Computed values

Calculations on Y3ScSb3Te [Amm2] with PBEsol yield a V/N of 28 Å^3/atom.
Calculations on an atomically thin sheet of Ga2Mg2S2Se3 [P-3m1, trigonal] (N = 2 layers) with r²SCAN+D3(BJ) yield a valence band maximum below the vacuum level of 5.1 eV.
Calculations on the (110) surface of Fe4CoSi [P4/mmm] (7.9 Å film) with PBEsol yield a surface energy per unit area of 2.5 J/m2.
Calculations on the Pt(Ag) defect (site 1 of 3) in Ag4Ba2GaZn3 [C222, orthorhombic] (1 out of 12) with SG4 yield a DOS near E_F (about ±0.4 eV) of 0.503 states/eV per atom.
With LDA, we obtain for the ordered LiBa0.5Sr0.5Sb(11-20) surface [P-3m1, trigonal] (7.2 Å thick film) a calculated direct gap E_g,dir of 0.675 eV.
Calculations on an atomically thin sheet of ordered Hf0.75Ti0.25S0.75Se1.25 [Pm, monoclinic] (1 monolayer) with r²SCAN+D3(BJ) yield a cleavage energy E_cl of 0.4 J/m2.
Calculations on the Cr(Ti) defect in lithium niobate-type MgO3Ti (1 out of 8) with HSE06 (remark: doubtful) yield a calculated maximum gap around the Fermi energy of 2.539 eV. In experiments on undoped MgO3Ti (geikielite, R-3), the band gap is 3.7 eV.
With r²SCAN+rVV10, we obtain for In substituting for Ir in FeIr3 [Pm-3m] (1 in 24) a DOS near E_F (about ±0.4 eV) of 0.845 states/eV per atom, a degree of spin polarisation around E_F of 20.33 % and a largest on-site spin moment of 3.299 Bohr magnetons.
Calculations on the FGeSr(11-20) surface [R-3m, rhombohedral] (4.1 Å thick film) with WC yield an electron affinity (EA) of 2.3 eV.
Calculations on the neutral v(As) defect in As2BaCrNi [I-4m2, tetragonal] (25-atom simulation cell, with respect to the elemental phases) with PBEsol yield an E_f of 3.1 eV.
With r²SCAN+SOC, we obtain for the I(Te) defect in Ag3BaTe3 [R-3, rhombohedral] (1 out of 12) (remark: doubtful: it includes the strain energy of another functional's geometry) a substitution energy E_sub of -1.2 eV.
With PBEsol, we obtain for CaMg6Cu6 [P6/mmm] a DOS near E_F (about ±0.4 eV) of 0.425 states/eV per atom.